RhPtPd6 (P4/mmm), Ni substituting for Pd (next to 8 Pd, 2 Pt and 2 Rh), 1 in 24 | r2SCAN meta-GGA | electronic density of states near the Fermi level (within about 0.4 eV) 1.267 states/eV per atom | spin polarization around the Fermi energy -29.49 % | largest atomic spin magnetic moment 1.273 Bohr magnetons
MgHgSe2 (C2/c) | GGA-PBEsol | electron effective mass 0.26 m_e
alpha-Sr2VO4(0 0 1) slab, 18.9 Å thin film | GGA-PBEsol | electronic density of states near the Fermi level (within about 0.2 eV) 0.359 states/eV per atom | spin polarization around the Fermi energy 83.80 %
ordered WGe0.5Si1.5 (P21/m), neutral silicon monovacancy (site 1 of 3), 24-atom cell, μi = μi(pure element) | GGA-PBEsol | formation energy E_f 2.6 eV
O8 Si1 Sn6 (I-4m2), iron replacing tin, 1/12 substitution | HSE06 hybrid DFT | lattice parameter a 7.341 angstrom | cell parameter along the c axis 10.15 angstrom | doped-site bond distance d_avg, averaged over the 2 nearest neighbours 1.902 angstrom | change in cell volume per atom -2.176 %
ordered Hf0.5Ti0.5VO4, (100)-oriented film, thickness: approx. 10 Å, indexing: ordered cell | HSE06 hybrid DFT (remark: doubtful) | conduction band minimum below the vacuum level 6.0 eV
Cu1 Ga2 Rh4 Y1 (P4/mmm) | HISS | electronic density of states near the Fermi level (within about 0.4 eV) 0.290 states/eV per atom
Cs1 Mo2 O8 V1 (P-3), niobium replacing molybdenum, 1/6 substitution | GGA-PBEsol | total magnetic moment per cell 5 Bohr magnetons